* gaseous HfO2, name: hafnium dioxide: ωB97M-V//ωB97X-D3(BJ) adiabatic electron affinity 2.07 eV
* gaseous Cu(Me-amd)2, name: bis(N,N'-dimethylacetamidinato)copper: r2SCAN-D4//ωB97X-D3(BJ) (remark: not checked against measurements; the double hybrid and the other functionals disagree) EA (adiabatic, to the rearranged anion) 1.78 eV
* gaseous TaCl5(NCMe), name: (acetonitrile)pentachlorotantalum: r2SCAN-D4//ωB97X-D3(BJ) (remark: not checked against measurements; the ion may have a lower form) adiabatic electron affinity 1.98 eV
* gaseous Ru(PMe3), name: (trimethylphosphine)ruthenium: r2SCAN-D4//ωB97X-D3(BJ) (remark: not checked against measurements; this method's vertical and adiabatic electronic energies are in an impossible order, so at least one is poor) adiabatic electron affinity 0.78 eV, vertical detachment energy (VDE) of the anion 0.53 eV